Al3GaP2As2 (Amm2), +0.8% uniaxial strain along [100]; DFT (r2SCAN); theoretical band gap 1.59 eV
CaMgS₂ (No. 123); DFT-PBEsol; theoretical band gap 2.14 eV
MgInGa4S8 (F-43m); HSE12s; theoretical band gap 0.00 eV
Al₃AsSb₂ (No. 156), under 1 GPa; DFT (LDA); theoretical band gap 0.43 eV
AsB₅N₃P (No. 44), under biaxial strain of +3% in the (100) plane; B3PW91; theoretical band gap 1.58 eV
In5As3O3 (Pmm2); hybrid DFT (HSE06); theoretical band gap 0.00 eV
Ti3TaZn2 (P-3m1), on the lattice of Ti3TaSn2; PBEsol+SOC; theoretical band gap 0.00 eV
GePb₅Sn₂ (No. 35); HSE03; theoretical band gap 0.00 eV
CuO₄Sr₂Zn (No. 123), (001) plane strained biaxially by +2%, remaining dimensions unchanged; PBEsol+DMFT (remark: doubtful: the result may have an error that comes from the set-up or the analysis); theoretical band gap 0.00 eV
Nb₃W₅ (No. 229); DFT-PBEsol; theoretical band gap 0.00 eV
Ag₂V₃ (No. 69); PBEsol+DMFT; theoretical band gap 0.00 eV
AlIn₃P₂Sb₂ (No. 25); hybrid DFT (HSE06); theoretical band gap 0.79 eV
BiLi₂Rb₄Sb (No. 38), under uniaxial strain of +1.5% in the [001] direction; hybrid DFT (HSE06); theoretical band gap 1.01 eV
TiRh5 (Cmmm), +2% uniaxial strain along [001]; hybrid DFT (HSE06); theoretical band gap 0.00 eV
Al₂Cu₃Y (No. 191); hybrid DFT (HSE06); theoretical band gap 0.00 eV
Al₅AuLa (No. 123); LDA (VWN)+SOC; theoretical band gap 0.00 eV
LiHf2N3 (P-3m1); DFT-PBEsol; theoretical band gap 1.87 eV
Cl₂Sr₂Te (No. 164); WC; theoretical band gap 2.95 eV
As₃BIn₃Sb (No. 25); DFT-PBEsol; theoretical band gap 0.00 eV
MgPd₃Sc₂ (No. 123), under 10 GPa; r2SCAN+SOC; theoretical band gap 0.00 eV
Mo₃TaTi₂ (No. 65); hybrid DFT (HSE06); theoretical band gap 0.00 eV
AlB₂P₃ (No. 156), under 4 GPa; GW (G0W0 from r2SCAN); theoretical band gap 0.93 eV
Ge₂O₇SrZr (No. 5); AM05; theoretical band gap 4.06 eV
Ba6NaCd2In3 (Immm); hybrid DFT (HSE06); theoretical band gap 0.00 eV
Li2Nb2Se3S (P3m1), +1.5% uniaxial strain along [11-20]; hybrid DFT (HSE06); theoretical band gap 1.02 eV
diindium trioxide (No. 60); GAM; theoretical band gap 1.27 eV [experiment: In2O3 (Ia-3): band gap 2.8 eV (indirect)]
KS₂Tl (No. 140); MS-B86bl; theoretical band gap 1.84 eV
KMg4P3 (R-3m); DFT-PBEsol; theoretical band gap 1.14 eV
Cd4S2SeTe (P-4m2); DD-r2SCANH+SOC; theoretical band gap 1.58 eV
Ga₂O₁₁Si₄ (No. 2); r2SCAN+D3(BJ); theoretical band gap 4.37 eV
potassium metaaluminate (No. 33); DFT (LDA); theoretical band gap 4.11 eV
PdPt₂Si (No. 69); DFT-PBEsol; theoretical band gap 0.00 eV